Calculated properties

When the (010) surface of monoclinic Zr2N2O (C2/m) (4.3-Å-thick slab) is calculated with PBEsol, the CBM depth below vacuum is 2.48 eV.
We ran HSE06 on the (110) surface of K2YO6I (Fm-3m) (8.7 Å film) and found that its CBM depth below vacuum is 3.29 eV.
We ran PBEsol on the point defect Bi_Sn (site 2 of 2) in tetragonal CdSn3Se4 (P4/mmm) (1 out of 12) and found that its substitutional energy is 0.44 eV.
When the (10-10) surface of LaRuIn (P-62m) (6.4 Å film) is calculated with HISS, the theoretical energy band gap is 0.00 eV.
We ran r2SCAN on the point defect Cd_Zn (site 2 of 2) in monoclinic MgSnZn2O4 (Cm) (1 out of 8) (remark: doubtful: it includes the strain energy of another functional's geometry) and found that its substitutional energy is 0.60 eV.
We ran PBEsol on a vanadium-on-Nb substitution in L12 NbRu3 (Pm-3m) (1 out of 8) and found that its D(E) averaged from about 0.4 eV below to about 0.4 eV above E_F is 1.078 states/eV per atom.
When the (110) surface of cubic Ti2MoPd (Fm-3m) (11.0-Å-thick slab) is calculated with r2SCAN+SOC, the surface energy is 2.36 J/m2.
We ran r2SCAN on trigonal Ti3Nb2W2N7 (P3m1) and found that its E_f is -1.25 eV atom⁻¹.
We ran vdW-DF-cx on the (100) surface of Y2Ni2Ga (Immm) (8.3 Å film) and found that its D(E) averaged from about 0.2 eV below to about 0.2 eV above E_F is 0.858 states/eV per atom.
When tetragonal Mn2FeCo (I-4m2) is calculated with PBEsol (remark: doubtful), the unit-cell parameter a is 3.456 angstrom and the lattice parameter c is 6.957 angstrom.
When Pb substituting for Sn in PdSnF6 (R-3) (1 in 4) is calculated with LDA, the D(E) averaged from about 0.4 eV below to about 0.4 eV above E_F is 0.415 states/eV per atom.
We ran r2SCAN on the (110) surface of orthorhombic ordered Si0.5Sn0.5 (Pnnm) (H-passivated thin film, t = 9.8 Å) and found that its VBM depth below vacuum is 4.89 eV.